Crystal & Space group & System & Theory & Calculated energy gap [eV] \\
\hline
GaAl3P3Sb & Cm & -1% uniaxial strain along [010] & r²SCAN+D3(BJ) & 0.60 \\